DFT results

B1 yttrium antimonide / PBEsol+SOC / RMS Fermi speed 0.72 ×10⁶ m/s / total DOS at the Fermi level (both spins) 0.15 per eV per atom / Eliashberg coupling constant λ 0.11 / transport e-ph coupling strength (λ_tr) 0.12 / energy below which phonons contribute 50% of the transport coupling constant λ_tr 20 meV / energy below which phonons contribute half of the electrical resistivity at 77 K 19 meV
Ba2TaO4 (I4/mmm, #139) / DFT-r2SCAN / RMS Fermi speed 0.50 ×10⁶ m/s / logarithmic average phonon frequency ω_log 24 meV / λ-weighted rms phonon frequency √⟨ω²⟩ 36 meV / λ⟨ω²⟩ 470 meV² / phonon energy at which the cumulative electron-phonon coupling λ(ω) reaches half its total 28 meV / ħω_max 83 meV
Sc6S5 (C2/m, #12) / DFT-r2SCAN / RMS Fermi speed 0.30 ×10⁶ m/s / logarithmic average phonon frequency ω_log 22 meV / λ-weighted rms phonon frequency √⟨ω²⟩ 26 meV / λ⟨ω²⟩ 230 meV² / phonon energy at which the cumulative electron-phonon coupling λ(ω) reaches half its total 21 meV / ħω_max 45 meV
SrSn (Cmcm) / PBEsol+SOC / RMS Fermi speed 0.47 ×10⁶ m/s / total DOS at the Fermi level (both spins) 0.45 per eV per atom / Eliashberg coupling constant λ 0.26 / transport e-ph coupling strength (λ_tr) 0.27 / energy below which phonons contribute 50% of the transport coupling constant λ_tr 11 meV / energy below which phonons contribute half of the electrical resistivity at 77 K 9.8 meV
ErOs2Si2 (I4/mmm, #139) / DFT-r2SCAN / RMS Fermi speed 0.54 ×10⁶ m/s / logarithmic average phonon frequency ω_log 16 meV / λ-weighted rms phonon frequency √⟨ω²⟩ 24 meV / λ⟨ω²⟩ 210 meV² / phonon energy at which the cumulative electron-phonon coupling λ(ω) reaches half its total 14 meV / ħω_max 54 meV
Ca2IrAl3 (P6_3/mmc, #194) / DFT-r2SCAN / RMS Fermi speed 0.42 ×10⁶ m/s / logarithmic average phonon frequency ω_log 21 meV / λ-weighted rms phonon frequency √⟨ω²⟩ 24 meV / λ⟨ω²⟩ 250 meV² / phonon energy at which the cumulative electron-phonon coupling λ(ω) reaches half its total 22 meV / ħω_max 49 meV
Hf3In (Pm-3m, #221) / DFT-r2SCAN / RMS Fermi speed 0.39 ×10⁶ m/s / logarithmic average phonon frequency ω_log 12 meV / λ-weighted rms phonon frequency √⟨ω²⟩ 13 meV / λ⟨ω²⟩ 67 meV² / phonon energy at which the cumulative electron-phonon coupling λ(ω) reaches half its total 13 meV / ħω_max 20 meV